conversion of adsorbed Rh(acac)3 into adsorbed Rh(acac)2 plus adsorbed acac on Rh(211) covered beforehand with 1.1 acac per nm², 1.78 nm² cell, acac: acetylacetonate by harmonic transition-state theory on RPBE//rev-vdW-DF2 (remark: DFT didn't follow the whole path; may be too fast, as any rise to the separated fragments isn't counted; the reactant is unbound in this method, so this means little) → lg(k_fwd/s⁻¹) at 200 °C -6.9, lg(k_fwd/s⁻¹) at 300 °C -3.3, lg(k_fwd/s⁻¹) at 400 °C -0.8
reaction HCOOH* → HCO* + OH* on Ir(211) precovered with 1.6 hfac per nm², 1.82 nm² cell, hfac: hexafluoroacetylacetonate by harmonic transition-state theory on rev-vdW-DF2 (remark: this method missed its lab check on clean surfaces' barriers; the barrier may be too high, as the path starts above the reactants' lowest state) → lg(k_fwd/s⁻¹) at 200 °C 2.0, lg(k_fwd/s⁻¹) at 300 °C 3.7, lg(k_fwd/s⁻¹) at 400 °C 4.9, log10(k_rev/s⁻¹) at 300 °C, per site at unit coverages -1.0
reaction iPr-dad* → CH3CH(CH3)NCHCH* + CH3CH(CH3)N* on Ni/Si-terminated NiSi(010) (axes b < a < c), iPr-dad: 1,4-diisopropyl-1,4-diazabutadiene by harmonic transition-state theory on r2SCAN+rVV10//rev-vdW-DF2 (remark: the same calculation in rev-vdW-DF2 missed its lab check on barriers) → lg(k_fwd/s⁻¹) at 200 °C 6.3, lg(k_fwd/s⁻¹) at 300 °C 7.5, lg(k_fwd/s⁻¹) at 400 °C 8.3, log10(k_rev/s⁻¹) at 300 °C, per site at unit coverages -3.8, log10 of the reaction probability per gas-surface collision at 300 °C 0.0
the reaction Al(CH3CH(CH2)CH3)3Cl* → Al(CH3CH(CH2)CH3)3* + Cl* on Al-terminated Ni2Al3(10-11) by harmonic transition-state theory on optB88-vdW//rev-vdW-DF2 (remark: the same calculation in rev-vdW-DF2 missed its lab check on barriers; no saddle was found on the path) → lg(k_fwd/s⁻¹) at 200 °C 9.8, lg(k_fwd/s⁻¹) at 300 °C 10.7, lg(k_fwd/s⁻¹) at 400 °C 11.3, log10(k_rev/s⁻¹) at 300 °C, per site at unit coverages 9.5
reaction HBr* → Br* + H* on Sc/Si-terminated ScSi(010) (axes c < a < b) by harmonic transition-state theory on rev-vdW-DF2 (remark: this method missed its lab check on barriers; the saddle is mainly another motion than the bond's breaking) → lg(k_fwd/s⁻¹) at 200 °C 12.3, lg(k_fwd/s⁻¹) at 300 °C 12.3, lg(k_fwd/s⁻¹) at 400 °C 12.3, log10(k_rev/s⁻¹) at 300 °C, per site at unit coverages -9.9, log10 of the reaction probability per gas-surface collision at 300 °C 0.0
elementary step H2O* + I* ⟶ HI* + OH* on I-precovered Mo(110) at 6.2 I per nm², 1.12 nm² cell by harmonic transition-state theory on optB88-vdW//rev-vdW-DF2 (remark: the same calculation in rev-vdW-DF2 missed its lab check on clean surfaces' barriers; the path may rise further; only an estimate, as no saddle converged) → log10 of the forward reaction rate per site in s⁻¹ at unit coverages and 200 °C 1.3, log10 of the forward reaction rate per site in s⁻¹ at unit coverages and 300 °C 3.1, log10 of the forward reaction rate per site in s⁻¹ at unit coverages and 400 °C 4.4, log10(k_rev/s⁻¹) at 300 °C, per site at unit coverages 10.9
SiI4* → SiI3* + I* step on ZrSi2(021) with Si termination and axes c < a < b by harmonic transition-state theory on r2SCAN+rVV10//rev-vdW-DF2 (remark: the same calculation in rev-vdW-DF2 missed its lab check on barriers; it probably has a faster way to split) → lg(k_fwd/s⁻¹) at 200 °C 10.8, lg(k_fwd/s⁻¹) at 300 °C 11.1, lg(k_fwd/s⁻¹) at 400 °C 11.4, log10(k_rev/s⁻¹) at 300 °C, per site at unit coverages -1.3
SiH3N(CH3)2* → SiH2N(CH3)2* + H* on a RuSi(110) slab (CsCl type, Ru/Si-terminated) with a preadsorbed Si coverage of 14.4 nm⁻², 0.97 nm² cell by harmonic transition-state theory on optB88-vdW//rev-vdW-DF2 (remark: the same calculation in rev-vdW-DF2 missed its lab check on clean surfaces' barriers; the surface itself rearranges; may be too fast, as any rise to the separated fragments isn't counted) → lg(k_fwd/s⁻¹) at 200 °C 4.6, lg(k_fwd/s⁻¹) at 300 °C 6.0, lg(k_fwd/s⁻¹) at 400 °C 7.1, log10 of the reaction probability per gas-surface collision at 300 °C -5.5